Simulation summary

We ran DFT (r2SCAN) on cubic magnesium phosphide and found that its G-modulus is 36 GPa and its tensile modulus is 90 GPa. When Au2Al3Pb (P-3m1) is calculated with DFT (PBEsol), the G-modulus is 25 GPa and the tensile modulus is 67 GPa. When CaY6ThC10 (P2/m) is calculated with DFT (r2SCAN), the G-modulus is 55 GPa and the tensile modulus is 138 GPa. When lutetium bismuth oxide (Lu2BiO2) (P-3m1, no. 164) is calculated with r2SCAN+rVV10, the G-modulus is 31 GPa and the tensile modulus is 85 GPa. We ran r2SCAN+U on iridium molybdenum oxide (Ir2Mo3O12) (Ia-3d, no. 230) and found that its G-modulus is 30 GPa and its tensile modulus is 78 GPa. When NiAs2O4 (P42/mbc) is calculated with r2SCAN+U+rVV10, the G-modulus is 30 GPa and the tensile modulus is 81 GPa. When Ba8Ga3 intermetallic (C2/m, no. 12) is calculated with r2SCAN+rVV10, the G-modulus is 9 GPa and the tensile modulus is 23 GPa. We ran DFT (r2SCAN) on lanthanum technetium ruthenium silicide (LaTcRuSi2) (I-4m2, no. 119) and found that its G-modulus is 67 GPa and its tensile modulus is 167 GPa.